{"compound": "Mg4LaAl3", "space_group": "P4/mmm", "system": "-1% (100) biaxial strain", "method": "PET-MAD-S 1.6 (machine-learned potential)", "volume [Å³ per atom]": 23.6}
{"compound": "Ir8FeCo", "space_group": "Cmmm", "method": "DFT (PBEsol)", "volume [Å³ per atom]": 13.4}
{"compound": "BaVO2H", "space_group": "P4/mmm", "method": "SCAN+rVV10", "volume [Å³ per atom]": 12.4}
{"compound": "NaCdF3", "space_group": "R3c", "method": "r2SCAN meta-GGA", "volume [Å³ per atom]": 14.2}